Task: estimate the MACE-MPA-0 (machine-learned potential) result for Ca4ZnAl (space group No. 123).
Answer: lowest optical phonon at the zone centre (negative if imaginary) 59.85 cm⁻¹

Task: estimate the DFT (PBEsol) result for Ti8In (001) (space group No. 139) (5.9 Å thick film).
Answer: density of states within about 0.2 eV of the Fermi level 1.290 states/eV per atom

Task: estimate the DFT (PBEsol) result for a neutral Hg vacancy in CsNaHgTe2 (space group C2/m) (30-atom cell, from the pure elements) (remark: doubtful: the cell, or its vacuum, may be too small for this result).
Answer: formation energy 1.75 eV

Q: What does hybrid DFT (HSE06) give for UBiTe (100) (space group No. 129) (6.5 Å thick film)?
A: The density of states within about 0.2 eV of the Fermi level is 0.379 states/eV per atom, the spin polarisation near the Fermi level is -3.38 % and the largest spin moment on one atom is 2.632 μB.

Q: What does DFT (r2SCAN) give for the (11-20) surface of SrMgAg2Zn2 (space group P-3m1) (4.5 Å film)?
A: The work function is 3.60 eV.

Task: estimate the r2SCAN+D3(BJ)-ATM result for Sc3BiTe2 (110) (space group No. 139) (8.8 Å thick film).
Answer: work function 3.32 eV

Q: What does LAK give for the (110) face of LiAlSe2 (lithium aluminum diselenide) (space group No. 122) (6.2 Å thick film)?
A: The ionization energy is 6.24 eV.

Task: estimate the vdW-DF2 result for a neutral Ta-on-Mo antisite in TiMo2TaS8 (space group P-6m2) (36-atom cell, from the pure elements) (remark: doubtful: it includes the strain energy of another functional's geometry).
Answer: formation energy -0.50 eV

Task: estimate the rMS-RPBEl result for ScMoCr4 (space group No. 216).
Answer: formation energy 0.18 eV per atom

Task: estimate the AM05 result for a Cd dopant on a Zn site in chalcopyrite zinc tin diarsenide (space group No. 122) (sublattice concentration 1/8) (remark: doubtful: it includes the strain energy of another functional's geometry).
Answer: substitution energy 0.12 eV

Q: What does SevenNet-0 (machine-learned potential) give for VMo4 (space group R-3m)?
A: The elastic constant C44 is 30.16 GPa, the Poisson's ratio (Hill average) is 0.467, the longitudinal speed of sound in a polycrystal is 5.377 km/s, the transverse speed of sound in a polycrystal is 1.330 km/s and the elastic Debye temperature is 181.8 K.

Task: estimate the DFT (r2SCAN) result for a (100) film of Mg2Ag2In (about 8 Å thick (on the ordered crystal's own axes), with Hg for the outermost Ag) (remark: doubtful).
Answer: density of states within about 0.2 eV of the Fermi level 0.357 states/eV per atom

Q: What does PET-OMat-S (machine-learned potential) give for BaCu2Al (space group No. 194)?
A: The elastic constant C44 is 8.63 GPa, the Poisson's ratio (Hill average) is 0.314, the longitudinal speed of sound in a polycrystal is 3.724 km/s, the transverse speed of sound in a polycrystal is 1.938 km/s and the elastic Debye temperature is 226.6 K.

Task: estimate the DFT (r2SCAN) result for In2TeS (space group No. 31) (remark: doubtful: it relaxed to a cell whose proportions differ from the given one's by over 8%).
Answer: longitudinal speed of sound in a polycrystal 2.735 km/s, transverse speed of sound in a polycrystal 1.652 km/s and elastic Debye temperature 174.8 K

Task: estimate the r2SCAN+SOC result for LaIr2GeP (100) (space group No. 129) (6.2 Å thick film).
Answer: surface energy 1.23 J/m²

Q: What does TASK give for a Cu dopant on a Fe site in FeIr3 (space group No. 221) (sublattice concentration 1/8)?
A: The density of states within about 0.4 eV of the Fermi level is 0.859 states/eV per atom, the spin polarisation near the Fermi level is 10.27 %, the net spin moment of the cell is 28.33 μB and the largest spin moment on one atom is 3.461 μB.